DFT results

When tetragonal CaMg4Au2 (space group P4_2/mnm) is calculated with DFT (PBEsol), the frequency of the lowest Γ-point optical mode (negative values denote imaginary frequencies) is 35.04 1/cm. We ran PET-OMat-S (machine-learned potential) on orthorhombic BaInAs (space group Pnma) and found that its frequency of the lowest Γ-point optical mode (negative values denote imaginary frequencies) is 39.03 1/cm. We ran PET-OMat-S (machine-learned potential) on CdZn4S2Se3 (space group Imm2) and found that its frequency of the lowest Γ-point optical mode (negative values denote imaginary frequencies) is 44.89 1/cm. We ran DFT (PBEsol) on tetragonal Ta5Mn4Fe (space group P4/mmm) and found that its frequency of the lowest Γ-point optical mode (negative values denote imaginary frequencies) is 52.53 1/cm. We ran DFT (PBEsol) on rhombohedral SrNi2Ge (space group R-3m) and found that its frequency of the lowest Γ-point optical mode (negative values denote imaginary frequencies) is 73.10 1/cm. When monoclinic Ni7Al3 (space group C2/m) is calculated with MEAM (force field), the frequency of the lowest Γ-point optical mode (negative values denote imaginary frequencies) is 106.0 1/cm. When tetragonal CuInSn (space group P4/nmm) is calculated with MACE-MPA-0 (machine-learned potential), the frequency of the lowest Γ-point optical mode (negative values denote imaginary frequencies) is 52.67 1/cm. We ran DFT (PBEsol) on orthorhombic La3B4 (space group Immm) and found that its frequency of the lowest Γ-point optical mode (negative values denote imaginary frequencies) is 58.80 1/cm. We ran MACE-MPA-0 (machine-learned potential) on rhombohedral La2CoAlO6 (space group R-3) and found that its frequency of the lowest Γ-point optical mode (negative values denote imaginary frequencies) is 38.08 1/cm. When monoclinic BeHg5Te6 (space group Cm) is calculated with DFT (PBEsol), the frequency of the lowest Γ-point optical mode (negative values denote imaginary frequencies) is 20.38 1/cm. When monoclinic NiSn6Bi (space group C2/m) is calculated with DFT (PBEsol), the frequency of the lowest Γ-point optical mode (negative values denote imaginary frequencies) is 12.39 1/cm. When trigonal CoNiCu6 (space group P3m1) is calculated with EAM (force field), the frequency of the lowest Γ-point optical mode (negative values denote imaginary frequencies) is 39.04 1/cm. When triclinic Ta2Mo9 (space group P-1) is calculated with DFT (PBEsol) (remark: doubtful: it relaxed to a cell whose proportions differ from the given one's by over 8%), the frequency of the lowest Γ-point optical mode (negative values denote imaginary frequencies) is 110.3 1/cm. When Ca2Pd3Sb (space group P63/mmc) is calculated with PET-OMat-S (machine-learned potential), the frequency of the lowest Γ-point optical mode (negative values denote imaginary frequencies) is 58.82 1/cm. We ran DFT (PBEsol) on monoclinic Sr5Si4 (space group C2/m) and found that its frequency of the lowest Γ-point optical mode (negative values denote imaginary frequencies) is 62.06 1/cm. We ran MACE-MPA-0 (machine-learned potential) on hexagonal GdAgSi (space group P-62m) and found that its frequency of the lowest Γ-point optical mode (negative values denote imaginary frequencies) is 77.94 1/cm. When trigonal Al3BN2P2 (space group P3m1) is calculated with PET-MAD-S 1.6 (machine-learned potential), the frequency of the lowest Γ-point optical mode (negative values denote imaginary frequencies) is 104.4 1/cm. We ran SevenNet-l3i5 (machine-learned potential) on Ti2NbAl3 (space group P-3m1) and found that its frequency of the lowest Γ-point optical mode (negative values denote imaginary frequencies) is 95.59 1/cm. We ran DFT (PBEsol) on LaRuIrB2 (space group I-4m2) and found that its frequency of the lowest Γ-point optical mode (negative values denote imaginary frequencies) is 91.63 1/cm. When rhombohedral KScSeTe (space group R3m) is calculated with DFT (PBEsol), the frequency of the lowest Γ-point optical mode (negative values denote imaginary frequencies) is 98.23 1/cm, the average electronic part of the relative permittivity is 8.057 and the orientationally averaged refractive index in the long-wavelength limit is 2.839. When orthorhombic HfTi2N (space group Cmmm) is calculated with DFT (PBEsol), the frequency of the lowest Γ-point optical mode (negative values denote imaginary frequencies) is 151.3 1/cm. When MnFeCoPd (space group P4mm) is calculated with DFT (r2SCAN) (remark: doubtful: it relaxed to a cell whose proportions differ from the given one's by over 8%), the frequency of the lowest Γ-point optical mode (negative values denote imaginary frequencies) is 138.9 1/cm. We ran DFT (PBEsol) on orthorhombic Co2Al (space group Cmmm) and found that its frequency of the lowest Γ-point optical mode (negative values denote imaginary frequencies) is 94.58 1/cm. We ran SevenNet-0 (machine-learned potential) on monoclinic CoVS3 (space group P2_1/m) and found that its frequency of the lowest Γ-point optical mode (negative values denote imaginary frequencies) is 90.17 1/cm. We ran DFT (PBEsol) on orthorhombic Mg4YAg (space group Pmma) and found that its frequency of the lowest Γ-point optical mode (negative values denote imaginary frequencies) is 74.13 1/cm. When rhombohedral Co3Al4 (space group R3m) is calculated with MEAM (force field) (remark: doubtful: it relaxed to a cell whose proportions differ from the given one's by over 8%), the frequency of the lowest Γ-point optical mode (negative values denote imaginary frequencies) is 79.57 1/cm. We ran DFT (PBEsol) on tetragonal HfTa4Ir5 (space group P4/mmm) and found that its frequency of the lowest Γ-point optical mode (negative values denote imaginary frequencies) is 40.74 1/cm. We ran DFT (PBEsol) on rhombohedral BaRhPt2Ga4 (space group R-3m) and found that its frequency of the lowest Γ-point optical mode (negative values denote imaginary frequencies) is 53.02 1/cm. We ran rVV10 on monoclinic SnGeSSe3 (space group P2_1/m) (remark: doubtful: it relaxed to a cell whose proportions differ from the given one's by over 8%) and found that its frequency of the lowest Γ-point optical mode (negative values denote imaginary frequencies) is 36.62 1/cm. We ran SevenNet-0+D3(BJ) (machine-learned potential) on monoclinic Hf2TiS4Se2 (space group C2/m) and found that its frequency of the lowest Γ-point optical mode (negative values denote imaginary frequencies) is 52.92 1/cm. We ran DFT (PBEsol) on PtPd2Au (space group C2/m) (remark: doubtful: it relaxed to a cell whose proportions differ from the given one's by over 8%) and found that its frequency of the lowest Γ-point optical mode (negative values denote imaginary frequencies) is 51.50 1/cm. We ran rVV10 on HfNbS2Te2 (space group P2/m) and found that its frequency of the lowest Γ-point optical mode (negative values denote imaginary frequencies) is 76.22 1/cm.